Calculated properties

When Zn4TeSeCl4 (C2/m) is calculated with r2SCAN+D3(BJ) (remark: doubtful: the cell and its end members may not have kept one structure), the energy of mixing from Zn2SeCl2 and Zn2TeCl2 in the P-3m1 structure is 15.59 meV/atom.